Simulation summary

Ti dopant at the fcc-Cu Σ27[1-10](115) STGB, on a Cu site at a distance of 2.6 Å from the grain boundary plane, 1 solute atom per 1.00 nm² of boundary by r²SCAN (remark: this method missed its lab check) => segregation energy relative to a substitutional site in bulk Cu (negative = favorable segregation) 0.00 eV